DFT results

rock salt strontium oxide in Fm-3m, no. 225 was studied in HSE06@PBE, where its theoretical direct band gap equals 5.092 eV. In the lab, SrO (Fm-3m) shows a smallest direct gap of 5.79 eV (NaCl type, single crystal, 2 K, direct gap at X point).